Compound  Space group  Case  Functional  Result
ordered Mg0.25Cd0.25Zn0.5Te  I-42m, No. 121  Sb_Te, 1-in-16 replacement  PBEsol  calculated widest gap near the Fermi level 0.985 eV; calculated gap between filled and empty levels 0.000 eV
(110) CuKH2 surface  C2/m, No. 12  4.2 Å thick layer  PBEsol+D3(BJ)  calculated smallest direct gap 1.759 eV